Computed values

Bi₂Au₆Ca (P3m1), (011̄1) surface plane by r2SCAN meta-GGA => surface energy 0.7 J/m²